First-principles data

ZrB2 [P6/mmm, No. 191], added Pt atom, occupying a B site after displacing its B atom by r2SCAN → magnetic moment of Pt 0 μB, relaxation volume 29.6 Å³, shortest Pt-B distance 2.07 Å, shortest Pt-Zr distance 2.67 Å